Computed values

Ac4Cd4As3PO4 (I4mm, no. 107)
functional: rSCAN
remark: doubtful: it includes the strain energy of another functional's geometry
mixing enthalpy with respect to P4/nmm AcCdPO and P4/nmm AcCdAsO: 0.990 meV/atom